Calculated properties

C12H16F6N2O4V2 [P-1, No. 2] by r2SCAN+rVV10 -> formation energy from the elements -0.91 eV atom⁻¹
Mg4Pd3Pt [R-3m] by DFT (r2SCAN) -> formation energy from the elements -0.77 eV atom⁻¹
Hf2MoC3 [P-3m1] by DFT (r2SCAN) -> formation energy from the elements -0.71 eV atom⁻¹
SrLa4Bi5 [Immm, No. 71] by r2SCAN+rVV10 -> formation energy from the elements -1.20 eV atom⁻¹
SrHgI2 [R-3m, No. 166] by r2SCAN+rVV10 -> formation energy from the elements -1.34 eV atom⁻¹
TiAgAuIn [I-4m2, No. 119] by DFT (r2SCAN) -> formation energy from the elements -0.20 eV atom⁻¹
Sr2Pt4AgGa3 [P-4m2, No. 115] by DFT (r2SCAN) -> formation energy from the elements -0.81 eV atom⁻¹
Ba2Pd6AuP [C2/m] by DFT (r2SCAN) -> formation energy from the elements -0.66 eV atom⁻¹
Au2SiS3 [Pnnm, No. 58] by r2SCAN+rVV10 -> formation energy from the elements -0.35 eV atom⁻¹
Sr6Nb7O21 [R-3, No. 148] by DFT (r2SCAN) -> formation energy from the elements -3.12 eV atom⁻¹
Cs2CmF6 [P-3m1] by DFT (r2SCAN) -> formation energy from the elements -3.32 eV atom⁻¹
YbP2N4 [Cc] by DFT (r2SCAN) -> formation energy from the elements -0.93 eV atom⁻¹
LaPt2Al4Si [P4/nmm, No. 129] by DFT (r2SCAN) -> formation energy from the elements -1.02 eV atom⁻¹
Ag2Ga3Al6 [R-3m, No. 166] by DFT (r2SCAN) -> formation energy from the elements 0.04 eV atom⁻¹
Pr2Fe2O3S2 [I4/mmm, No. 139] by DFT (r2SCAN) -> formation energy from the elements -2.24 eV atom⁻¹
Mn3OF5 [C2/m, No. 12] by r2SCAN+U -> formation energy from the elements -2.75 eV atom⁻¹
Ca3Ag2Sn [P-3m1] by DFT (r2SCAN) -> formation energy from the elements -0.48 eV atom⁻¹
Ba2Mg4AgSn3 [P-4m2] by DFT (r2SCAN) -> formation energy from the elements -0.49 eV atom⁻¹
La4SiTeSe2 [P2/m, No. 10] by r2SCAN+rVV10 -> formation energy from the elements -1.84 eV atom⁻¹
Ba2SrGeO [P4/mmm] by r2SCAN+rVV10 -> formation energy from the elements -1.54 eV atom⁻¹
VFe2Pd6 [Fmmm, No. 69] by DFT (r2SCAN) -> formation energy from the elements -0.23 eV atom⁻¹
Rb3Sc3ZrSe8 [R-3m, No. 166] by r2SCAN+rVV10 -> formation energy from the elements -1.83 eV atom⁻¹
Eu2Te4O11 [C2/c, No. 15] by DFT (r2SCAN) -> formation energy from the elements -1.78 eV atom⁻¹
CsNaHgCl4 [P2_1/m, No. 11] by r2SCAN+rVV10 -> formation energy from the elements -1.62 eV atom⁻¹
BaSrVF6 [P-31c, No. 163] by r2SCAN+U -> formation energy from the elements -3.72 eV atom⁻¹
CaIr2Ge2 [P4/nmm, No. 129] by DFT (r2SCAN) -> formation energy from the elements -0.69 eV atom⁻¹
HfZr8Co2 [P-1] by DFT (r2SCAN) -> formation energy from the elements -0.02 eV atom⁻¹
CsBaCrH6 [P3m1, No. 156] by DFT (r2SCAN) -> formation energy from the elements -0.35 eV atom⁻¹
BPS4 [P222] by r2SCAN+rVV10 -> formation energy from the elements -0.35 eV atom⁻¹
TiCr2P3 [Pm, No. 6] by DFT (r2SCAN) -> formation energy from the elements -0.78 eV atom⁻¹
Mg3RhPt2 [P4/mmm] by DFT (r2SCAN) -> formation energy from the elements -0.77 eV atom⁻¹
Y8InS4 [I4/m, No. 87] by r2SCAN+rVV10 -> formation energy from the elements -1.48 eV atom⁻¹